Simulation summary

PuF3 (P63/mmc, hexagonal), +1.6% uniaxial strain along [11-20]
functional: PET-OMat-S (machine-learned potential)
E(ε) − E(0): 0.415 meV per atom
tension-positive uniaxial stress: 0.824 GPa

YNiAl3 (Pnma), -0.75% uniaxial strain along [010]
functional: PET-OMAD-S (machine-learned potential)
E(ε) − E(0): 0.380 meV per atom
tension-positive uniaxial stress: -0.960 GPa

YVO4 (I41/amd, tetragonal), +1% biaxial strain in the (100) plane
functional: PET-OMat-S (machine-learned potential)
E(ε) − E(0): 2.410 meV per atom
⟨σ∥⟩ (tension positive): 2.752 GPa

Cd4HgS4Te (Cm, monoclinic), +1.6% biaxial strain in the (001) plane
functional: r2SCAN
E(ε) − E(0): 2.308 meV per atom
⟨σ∥⟩ (tension positive): 0.914 GPa

Mg3BN3 (P4/mmm, tetragonal), -1% biaxial strain in the (001) plane
functional: LDA
E(ε) − E(0): 2.255 meV per atom
⟨σ∥⟩ (tension positive): -3.206 GPa

SrMgSi (Pnma), +1% uniaxial strain along [100]
functional: r2SCAN
E(ε) − E(0): 0.734 meV per atom
tension-positive uniaxial stress: 0.957 GPa

YPd5Al4 (P4/mmm, tetragonal), -1.5% uniaxial strain along [100]
functional: r2SCAN+SOC
remark: doubtful: the k-mesh, or the interpolation on it, may be too coarse
E(ε) − E(0): 1.422 meV per atom
tension-positive uniaxial stress: -1.938 GPa

SiO2 (P212121, orthorhombic), -0.5% biaxial strain in the (001) plane
functional: MACE-MPA-0 (machine-learned potential)
E(ε) − E(0): 0.116 meV per atom
⟨σ∥⟩ (tension positive): -0.248 GPa